## amorphous Si3N4 with 4.3 NH2 and 4.3 NH per nm², reaction [C2H3O2]* + HfCp(OMe)3 → OMe* + [C2H3O2]Hf(C5H5)(OMe)2 (HfCp(OMe)3 = (cyclopentadienyl)trimethoxohafnium) at a full inhibitor layer of acetic acid (bound by AcOH + NH2* → C2H3O2* + NH3; 4.3 per nm²), 1.16 nm² cell, gas at 10 Pa
transition-state theory on rev-vdW-DF2//r²SCAN+rVV10 results
remark: not checked against measurements; a higher saddle may lie on the way; from a constrained structure, not a true saddle; its edge-sharing tetrahedra may be unusually reactive; one patch of a glass that a learned potential made; the slab has a lower form; with estimated vibrations
common logarithm of the forward reaction rate coefficient (per second, from the adsorbed state) at 250 °C: -0.7

## bare copper(111), reaction [Cl]* + Hf(NMe2)4 → NMe2* + [Cl]Hf(NMe2)3 (Hf(NMe2)4 = tetrakis(dimethylamido)hafnium) at a full inhibitor layer of trichloro(propyl)silane (bound by Si(nPr)Cl3 → SiC3H7Cl2* + Cl*; 2.0 per nm²), 10 Pa gas pressure, 1.48 nm² cell
transition-state theory on optB88-vdW//r²SCAN+rVV10 results
remark: not checked against measurements; from a constrained structure, not a true saddle; with estimated vibrations
common logarithm of the forward reaction rate coefficient (per second, from the adsorbed state) at 250 °C: 0.8

## a-SiO$_{2}$ slab with 4.1 surface OH per nm², reaction O-H* + HfCpCl3 → O-HfCl3* + CpH (HfCpCl3 = trichloro(cyclopentadienyl)hafnium) at a full inhibitor layer of bis(dimethylamino)dimethylsilane (bound by SiMe2(NMe2)2 + H* → SiC4H12N* + C2H7N; 2.1 per nm²), 10 Pa gas pressure, 1.45 nm² cell
transition-state theory on rev-vdW-DF2//r²SCAN+rVV10 results
remark: not checked against measurements; an unconfirmed saddle; one patch of a glass that a learned potential made; the slab has a lower form; with estimated vibrations
common logarithm of the forward reaction rate coefficient (per second, from the adsorbed state) at 250 °C: -8.8

## bare molybdenum(110), reaction MoCp2H2 → MoH(C5H5)2* + H* (MoCp2H2 = bis(cyclopentadienyl)dihydridomolybdenum) at a full inhibitor layer of acetylacetone (enol) (bound by Hacac → C5H7O2* + ½ H2; 3.3 per nm²), 10 Pa gas pressure, 1.54 nm² cell
transition-state theory on rev-vdW-DF2//r²SCAN+rVV10 results
remark: not checked against measurements; a structure isn't fully relaxed; from a constrained structure, not a true saddle; the top may be a constrained point on the way into the layer; with estimated vibrations
common logarithm of the forward reaction rate coefficient (per second, from the adsorbed state) at 250 °C: -44.0

## bare tungsten(110), reaction HfCpCl3 → Hf(C5H5)Cl2* + Cl* (HfCpCl3 = trichloro(cyclopentadienyl)hafnium) at a full inhibitor layer of aniline (bound by aniline → C6H6N* + ½ H2; 2.0 per nm²), 10 Pa gas pressure, 1.48 nm² cell
transition-state theory on optB88-vdW//r²SCAN+rVV10 results
remark: not checked against measurements; from a constrained structure, not a true saddle; with estimated vibrations
common logarithm of the forward reaction rate coefficient (per second, from the adsorbed state) at 250 °C: 12.5

## a-Ta$_{2}$O$_{5}$ slab with 4.7 surface OH per nm², reaction Ru(PhEt)(Et-chd) → Ru(PhEt)* + Et-chd (Ru(PhEt)(Et-chd) = (1-ethyl-1,4-cyclohexadiene)(ethylbenzene)ruthenium), 10 Pa gas pressure, 1.27 nm² cell
transition-state theory on optB88-vdW//r²SCAN+rVV10 results
remark: r2SCAN+rVV10 missed its lab check on sticking probabilities; a lower path may exist; a structure isn't fully relaxed; one patch of a glass that a learned potential made; the saddle may be that of another motion; the slab has a lower form; with estimated vibrations
common logarithm of the forward reaction rate coefficient (per second, from the adsorbed state) at 250 °C: -13.7

## Si(100)-(2×1) with H-Si-Si-H surface dimers (one H per dimer atom), reaction Ru(tmm)(CO)3 → Ru(tmm)(CO)2* + CO (Ru(tmm)(CO)3 = tricarbonyl(trimethylenemethane)ruthenium) at a full inhibitor layer of butylphosphonic acid (bound by BuPO3H2 + H* → PC4H10O3* + H2; 5.1 per nm²), less one molecule per cell,, 10 Pa gas pressure, 1.18 nm² cell
transition-state theory on HSE06-D3(BJ)//r²SCAN+rVV10 results
remark: not checked against measurements; from a constrained structure, not a true saddle; with estimated vibrations
common logarithm of the forward reaction rate coefficient (per second, from the adsorbed state) at 250 °C: -46.4

## bare ruthenium(0001), reaction Hf(NMe2)4 → Hf(NMe2)3* + NMe2* (Hf(NMe2)4 = tetrakis(dimethylamido)hafnium) at a full inhibitor layer of butylphosphonic acid (bound by BuPO3H2 → PC4H10O3* + ½ H2; 5.7 per nm²), 10 Pa gas pressure, 1.57 nm² cell
transition-state theory on rev-vdW-DF2//r²SCAN+rVV10 results
remark: not checked against measurements; a structure isn't fully relaxed; a surface atom is drawn up, over an unknown barrier; from a constrained structure, not a true saddle; the reference layer relaxed to a lower form; with estimated vibrations
common logarithm of the forward reaction rate coefficient (per second, from the adsorbed state) at 250 °C: -51.4